First-principles data

cubic RuV2Ta [F-43m], Va_V (q = 0) center (next to 4 Ru and 4 V), pure-element reservoirs, 32-atom supercell / r²SCAN+SOC / defect formation energy 4.03 eV